Calculated properties

compound & system & functional & remark & largest C–Sn–H bond angle [degrees] & H–Sn–H valence angle [degrees] \\
\hline
gaseous SnH2Me2⁻ & doublet, anion of: dihydridodimethyltin & ωB97X-D3(BJ) & the ion is at best metastable & 165 & 95 \\